Calculations on Sn on Zn's site with added H near the interface of amorphous Al2O3 on amorphous InGaZn4O7 (6.8 Å into the amorphous InGaZn4O7 from interface 1) with HISS (remark: one site in one model; one charge is only metastable; the glass itself may hold the carrier; the same calculation in HSE06 missed its lab check) yield a transition level above valence band of amorphous InGaZn4O7 (+3/+2) of 3.57 eV.
With TASK, we obtain for an O vacancy near the interface of amorphous HfO2 on amorphous InGaZn4O7 (1.0 Å into the amorphous HfO2 from interface 1) (remark: one site in one model; a metastable level in HSE06; the same calculation in HSE06 missed its lab check) a transition level above valence band of amorphous InGaZn4O7 (+1/0) of 2.02 eV.